W3SeS5 (Cm) by DFT (LDA) (remark: doubtful: it includes the strain energy of another functional's geometry) => ΔH_f -0.95 eV/atom
Al2CuSe4 (I-42m) by PET-OMat-S (machine-learned potential) => ΔH_f -0.63 eV/atom
Ni4Bi2Sb2AsP3 (P1) by DFT-HSE06 (remark: doubtful: it includes the strain energy of another functional's geometry) => ΔH_f -0.18 eV/atom
C2CoCr4Ir3 (Cm) by DFT-PBEsol => ΔH_f -0.14 eV/atom
CdPbP2 (I-42d) by DFT-r2SCAN => ΔH_f 0.02 eV/atom
Ge3Sn2Te5 (Cm) by vdW-DF-cx (remark: doubtful: it includes the strain energy of another functional's geometry) => ΔH_f -0.19 eV/atom
tolovkite (IrSSb) (P2_13) by DFT-PBEsol => ΔH_f -0.56 eV/atom
I4MgV (P2/m), ultrathin sheet, 1-layer by DFT (LDA) (remark: doubtful: it includes the strain energy of another functional's geometry) => ΔH_f -1.01 eV/atom
tin ditelluride (SnTe2) (Pa-3) by DFT (LDA) (remark: doubtful: it includes the strain energy of another functional's geometry) => ΔH_f -0.06 eV/atom
As2S3Sb4Te (Cm) by HSE06+D3(BJ) (remark: doubtful: it includes the strain energy of another functional's geometry) => ΔH_f -0.19 eV/atom
Ge3RuSr (P6_3/mmc) by DFT-PBEsol => ΔH_f -0.45 eV/atom
ClI3K4 (Pm-3m) by AM05 => ΔH_f -1.76 eV/atom